DFT results

amorphous mixed oxide of indium, gallium and zinc in the atomic proportions 1:1:2, O atom (bonded to 1 Ga and 2 Zn at 1.80 to 1.95 Å), defect-free, melt-quenched sample 2 / r2SCAN with semicore states (remark: such values missed their lab check; a learned potential made the glass) / quadrupole coupling C_Q of ¹⁷O 4.41 MHz
gaseous Mn2(CO)10⁺, doublet, rearranged, cation of: dimanganese decacarbonyl / ωB97X-D3(BJ) / Mn-Mn distance 2.842 Å / shortest Mn-C distance 1.856 Å
AlN(0001) slab in which three of every four top aluminum atoms carry NH₂ and the fourth carries NH₃, acetylacetone (enol) adsorbed, supercell area of 1.00 nm² / transition-state theory on rev-vdW-DF2//r2SCAN+rVV10 (remark: not checked against measurements; the polar slab has an unscreened field) / Arrhenius activation energy of molecular desorption (250 °C) 0.42 eV / log10 of the rate constant of molecular desorption in s⁻¹ (150 °C) 11.8 / log10 of the rate constant of molecular desorption in s⁻¹ (250 °C) 12.8
C₂H₅ overlayer on Ru(101̄1), A = 0.93 nm² / optB88-vdW//rev-vdW-DF2 (remark: at best metastable in rev-vdW-DF2; a forced packing, past saturation) / mean formation energy per adsorbate (10.8 per nm², against CH4(g) and H2(g)) 2.12 eV
pair of neutral Si and P atoms in vacuum, lowest state found, referenced to the free atoms / scalar-relativistic r2SCAN (remark: not checked against measurements) / interaction energy (0.9 Å apart) 83.39 eV / interaction energy (1 Å apart) 56.48 eV / interaction energy (1.1 Å apart) 37.86 eV / interaction energy (1.2 Å apart) 24.32 eV / interaction energy (1.3 Å apart) 14.44 eV / interaction energy (1.4 Å apart) 7.465 eV
PF* → F* + P* on Al/Rh-terminated RhAl(110) / RPBE//rev-vdW-DF2 (remark: not checked against measurements) / reaction energy (each species adsorbed separately) -0.15 eV
atomistic model 3 of SiO₂ on the (001) surface of silicon, Si atom (bonded to 1 H at 1.49 Å and 3 Si at 2.31 to 2.36 Å; 0.9 Å into the Si from the interface) in a stack / r2SCAN ΔSCF on HSE06 geometries (remark: atoms' shifts narrowly missed their lab check; one small model of the interface; the frozen core made Si's shifts 12% too large in test molecules) / core-level Si 2p binding-energy shift (relative to the mean line inside the Si) 0.02 eV
W(110)/w-AlN(0001)/W(110) capacitor in short circuit, 6 cation layers, mismatch taken up by straining the bcc W, abrupt interfaces, no domain walls / TASK on r2SCAN+rVV10 geometries (remark: the same calculation in r2SCAN+rVV10 missed its lab check; the film is so thin that its interfaces distort its middle; includes any change in the interface's bonding) / change in the electron barrier on polarization switching (pointing away from the electrode minus toward it) -0.92 eV
bilayer of a-HfO₂ on top of a-InGa₃Zn₂O₈, model's 3 O atoms bonded to three Ga and one Zn in the amorphous InGa3Zn2O8 in a stack / PBEsol on HSE06 geometries (remark: atoms' shifts narrowly missed their lab check; one small model of the interface) / mean initial-state O 1s binding-energy shift (relative to the mean line inside the amorphous InGa3Zn2O8) 0.66 eV / lowest initial-state O 1s binding-energy shift (relative to the mean line inside the amorphous InGa3Zn2O8) 0.41 eV / highest initial-state O 1s binding-energy shift (relative to the mean line inside the amorphous InGa3Zn2O8) 0.91 eV
wurtzite AlN doped with 8.33% Sc on the cation sites, ε = -3% (biaxial), (0001) film, Al₄₄Sc₄N₄₈ SQS supercell, collective wurtzite-to-wurtzite inversion via the layered-hexagonal geometry / DFT (r2SCAN) (remark: not checked against measurements) / switching barrier 645.2 meV per formula unit / energy of the reversed state relative to the start, with the dopants left in place 0.0 meV per formula unit
hexagonal ScRuSi, r2SCAN-relaxed structure / r2SCAN + Boltzmann transport with a constant mean free path (remark: not checked against measurements) / transverse orbital magnetoresistance Δρ/ρ (averaged over three axes, with field times mean free path at 100 T nm) 1.6 % / transverse orbital magnetoresistance Δρ/ρ (averaged over three axes, with field times mean free path at 1000 T nm) 53 % / longitudinal orbital magnetoresistance Δρ/ρ (averaged over three axes, with field times mean free path at 100 T nm) 0.96 % / longitudinal orbital magnetoresistance Δρ/ρ (averaged over three axes, with field times mean free path at 1000 T nm) 28 %
amorphous In-Ga-Zn oxide (In:Ga:Zn = 1:4:1), O atom (neighbours Ga at 1.91 Å (which has 4 O), Ga at 2.16 Å (5 O), In at 2.21 Å (5 O), In at 2.23 Å (6 O); 3.27 Å from the defect) at an O vacancy (charge +1; the missing O was bonded to 1 In, 2 Ga and 1 Zn; nearest metals In at 2.1 Å, Ga at 2.4 Å, Zn at 2.6 Å, Ga at 2.8 Å and Zn at 3.2 Å) / LAK on r2SCAN geometries (remark: a learned potential made the glass; this form is never the stable one in HSE06) / net s spin on the atom (in its PAW sphere) 0.010 electrons / net p spin on the atom (in its PAW sphere) 0.099 electrons
bare CoSi2(111), ending in a Si-Co-Si trilayer, Ti atom (bonded to 4 Cl, and to Co and 2 Si of the surface) of intact adsorbed TiCl4, coverage 0.91 per nm² / PBEsol ΔSCF on r2SCAN+rVV10 geometries (remark: its lab check passed, but had no case like this; its calibration, in a metal, may not carry over; at best metastable, as a reacted form is lower; less sure for a transition metal in a compound) / core-level Ti 2p3/2 binding energy (from the Fermi level, calibrated to one measured line) 455.17 eV
ZrSi₂ (Cmcm), off-center Ni on Zr's site / DFT (r2SCAN) / relaxation volume (216-site supercell) -4.2 Å³ / distance from the defect atom to the nearest Si atom 2.17 Å / displacement of the Ni defect atom from the center of its site 0.90 Å / Bader charge of the Ni defect atom -0.52 e
rearranged form of amorphous SiO2 with F, recoil ejection of F from the surface, single trajectory, topmost F bonded to 1 surface Si atom and given 8.741 eV of kinetic energy along the outward normal, 1.45 nm² supercell, T = 0 K / r2SCAN molecular dynamics (remark: a learned potential made the glass) / rise of the F (at 5.93 fs) 0.54 Å / rise of the F (at 12.92 fs) 1.06 Å / rise of the F (at 21.68 fs) 1.58 Å / rise of the F (at 32.79 fs) 2.07 Å / rise of the F (at 46.16 fs) 2.55 Å / rise of the F (at 61.28 fs) 3.02 Å
As dangling bond (backed by one As, one Ga and one In) with S in place of the As near the interface of Al2O3 on As-terminated In0.5Ga0.5As(001), top interface Al₂O₃/In₀.₅Ga₀.₅As(001) with As termination, no. 1, 0.9 Å on the In₀.₅Ga₀.₅As side / hybrid DFT (HSE06) (remark: one site in one model; shallow levels aren't counted; includes a wider rearrangement of the stack) / stable charge with the Fermi level at the VBM of In0.5Ga0.5As 0.00 e / stable charge with the Fermi level at the CBM of In0.5Ga0.5As -2 e
gas-phase dissociative ionization e⁻ + SnMe3(NMe2) → SnMe2(NMe2) + CH3⁺ + 2 e⁻ / r2SCAN-D4//ωB97X-D3(BJ) (remark: not checked against measurements) / thermochemical threshold energy at 0 K 12.60 eV
Sn adatom on free-standing graphene with a hexavacancy (one six-membered ring missing) whose 6 rim atoms are replaced by O / HSE06+rVV10 on r2SCAN+rVV10 geometries (remark: the same calculation in r2SCAN+rVV10 missed its lab check) / binding energy (at its deepest site, against the free atom, positive if bound) 0.54 eV / energy relative to an adatom on the pristine sheet (at its deepest site) -0.09 eV
gas-phase dissociative electron attachment e⁻ + PGMEA → CH3OCH2CH(CH3)OCO⁻ + CH3, parent molecule: 1-methoxy-2-propyl acetate / r2SCAN-D4//ωB97X-D3(BJ) (remark: not checked against measurements) / thermochemical threshold energy at 0 K 2.41 eV
O vacancy in amorphous Al₂O₃ stack with Ru(0001) electrodes, amorphous Al₂O₃ region, 9.4 Å away from the last atomic plane of the electrode at interface 1, bonded to 4×Al, 10.5×10¹³ cm⁻² / DFT (r2SCAN) (remark: one site in one model) / charge state at the electrode's Fermi level 2 e / number of Bader electrons that the electrode gains from the defect 1.01 / shortest distance across the vacancy, Al-Al 2.92 Å
the bcc W(110) / about 10 Å of melt-quenched TaN / bcc W(110) junction, the lowest in energy of 3 small samples, listed from the bottom up, close-packed rows parallel / DFT (PBEsol) (remark: the same calculation in r2SCAN missed its lab check; a learned potential made the glass) / rigid work of separation (at the weakest rigid cut) 5.38 J/m² / relaxed work of separation (at the weakest rigid cut) 3.64 J/m² / rigid work of separation (between the lower W and the TaN) 5.97 J/m² / rigid work of separation (between the TaN and the upper W) 5.99 J/m²
InGaZnO₄ (P2/m), migration of the Fe interstitial, with its cations ordered, path: the lowest for long-range travel along one line, charge +3 / DFT (PBEsol) (remark: the supercell may bias an open shell's anisotropy; not checked against measurements) / lowest principal value of the saddle's elastic dipole less the ground state's orientation average (positive if it expands the crystal) -3.4 eV / middle principal value of the saddle's elastic dipole less the ground state's orientation average (positive if it expands the crystal) 0.0 eV / highest principal value of the saddle's elastic dipole less the ground state's orientation average (positive if it expands the crystal) 5.1 eV
solution-phase equilibrium [Cd(OH)(H₂O)₅]⁺ ⇄ [Cd(OH)₂(H₂O)₄] + H⁺ (solvent: water) / r2SCAN-D4/SMD//B3LYP-D4 with 12 explicit outer waters (remark: the same calculation in ωB97M-V/SMD missed its lab check; the method's mean absolute error on like measurements is 2.6 log units) / pKa at 25 °C 7.4
gas-phase dissociative ionization e⁻ + ScCl2(SMe) → ScCl(SMe) + Cl⁺ + 2 e⁻ / r2SCAN-D4//ωB97X-D3(BJ) (remark: not checked against measurements) / thermochemical threshold energy at 0 K 18.43 eV
amorphous HfO₂ film surface with an areal OH density of 6.7/nm², reaction O-H* + MoO2Cl2 → O-MoO2Cl* + HCl at a full inhibitor layer of trimethoxy(propyl)silane (bound by Si(nPr)(OMe)3 + H* → SiC5H13O2* + CH4O; 2.5 per nm²), less one molecule per cell,, supercell area of 1.19 nm² / ωB97M-V//r2SCAN+rVV10 (remark: not checked against measurements; one patch of a glass that a learned potential made) / reaction energy (from the separated reactants to the adsorbed products) -1.04 eV
ZrO₂ with an amorphous structure, reaction Zr-O + NH3 → Zr-NH2 + H-O of one molecule with one Zr-O bond, for one representative 2.05 Å Zr–O bond, attacked Zr coordinated by 7 O, leaving O by 3 Zr, at 98° and 140° to the breaking bond / transition-state theory on r2SCAN+rVV10 (remark: not checked against measurements; a learned potential made the glass; other bonds change too; the search is unsure in glasses with a metal; the attacked bond doesn't fully break; includes a lasting rearrangement of the glass; no tunnelling or back reaction) / log10 of the rate per bond in s⁻¹ (in equilibrium with the gas at 1 bar, 400 °C) -13.8 / log10 of the rate per bond in s⁻¹ (in equilibrium with the gas at 1 bar, 900 °C) -5.9
Ti (P63/mmc), interstitial F, most stable site, F next to 6 Ti, F taken from F2 gas / PBEsol on rescaled r2SCAN geometries (remark: not checked against measurements) / solution energy (without zero-point energy) -3.55 eV / solution energy (with zero-point energy from r2SCAN) -3.52 eV
gas-phase dissociative electron attachment e⁻ + SnH3Me → SnH2Me + H⁻ / ωB97M-V//ωB97X-D3(BJ) (remark: not checked against measurements) / thermochemical threshold energy at 0 K 2.46 eV
amorphous mixed oxide of indium, gallium and zinc in the atomic proportions 10:1:1, In atom (bonded to 6 O; 3.70 Å from the defect) at interstitial H (charge -1; as a hydroxyl; nearest metals Zn at 2.5 Å, In at 2.6 Å, In at 2.7 Å, In at 3.4 Å and In at 3.6 Å) / LAK on r2SCAN geometries (remark: such values missed their lab check, which had only other elements; a learned potential made the glass; it may ionize in a larger cell; metals trap two of the electrons, and in HSE06 such forms are almost never as stable as charge +1; includes a lasting rearrangement of the glass) / quadrupole coupling C_Q of ¹¹⁵In 41 MHz
gaseous ZrCl2(OH), name: dichloro(hydroxo)zirconium / ωB97M-V//ωB97X-D3(BJ) / Zr 4d share of the extra electron's orbital in the relaxed anion 57 % / Zr 5s share of the extra electron's orbital in the relaxed anion 38 % / root-mean-square radius of the extra electron's orbital in the relaxed anion 2.0 Å
HF attack on a SiF₃-OSi(OH)₃ cluster representing SiO₂ with Si–O bond rupture in aqueous medium, 3 additional explicit H₂O, etchant at 1 mol L⁻¹, associative reaction path / ωB97M-V/C-PCM//B3LYP-D4 (remark: this method missed its lab check; in ωB97M-V/SMD it lies below a neighboring minimum, so is no barrier from that side) / Gibbs energy of the third transition state relative to the separated reactants (H transfer, 25 °C) 14.7 kJ/mol
W(110) (clean) vs. a-SiO₂ (4.1 OH nm⁻²), initial uptake of triisobutylaluminium with no inhibitor, at 10 Pa precursor / transition-state theory on r2SCAN+rVV10 (no better than guessing on published processes) (remark: this method missed its lab check on sticking probabilities; first steps on ideal surfaces, not a film's selectivity; one patch of a glass that a learned potential made; the slab has a lower form; this approach missed its lab check on selectivity; uptake on W(110) may be too high) / log10 of the uptake rate on W(110) over that on SiO2 (150 °C) 0.0 / log10 of the uptake rate on W(110) over that on SiO2 (250 °C) 0.0 / log10 of the uptake rate on W(110) over that on SiO2 (350 °C) 0.0